DFT results

GeCl$_2$(OSiH$_3$)⁻ formation by electron attachment to gas-phase GeCl$_3$(OSiH$_3$) with loss of a neutral chlorine atom
functional: r²SCAN-D4//ωB97X-D3(BJ)
remark: not checked against measurements
thermodynamic energy threshold E$_{thr}$ at 0 K: 0.18 eV

gold (space group Fm$\bar{3}$m, No. 225), suspended 1.56 nm diameter [100]-oriented nanowire, periodic cell of 45 atoms, current parallel to the wire, at 300 K
functional: RPBE on rescaled r²SCAN geometries
remark: not checked against measurements
ballistic-limit conductance (chemical potential shift Δμ = -0.2 eV): 19.3 G₀
ballistic-limit conductance (chemical potential shift Δμ = -0.1 eV): 18.4 G₀
ballistic-limit conductance (chemical potential shift Δμ = +0.1 eV): 20.4 G₀
ballistic-limit conductance (chemical potential shift Δμ = +0.2 eV): 18.0 G₀

I loss from adsorbed Mo(NH)I$_3$ to give Mo(NH)I$_2$* and I* on β-Mo$_2$N(001) with Mo/N termination
functional: RPBE//rev-vdW-DF2
remark: this method puts whole depositions too far uphill; the program warned about an electronic state
reaction energy with each species adsorbed separately: -0.51 eV

the aqueous cleavage of the Ga-Sb bond of Ga(OH)2(H2O)-SbH2 (a cluster model of GaSb) by acid hydrolysis with H3O⁺, 3 further explicit waters, etchant at 1 mol/L, hydrolysis
functional: B3LYP-D4/C-PCM
remark: this method missed its lab check; the metal has fewer neighbors than in many solids, so may react far more easily than its film; the metal may hold too few waters; ωB97M-V's barriers on metals are below measured ones
Gibbs energy change at 25 °C on going from the structure at the foot of the ωB97M-V barrier to the one at its top: 97.6 kJ mol⁻¹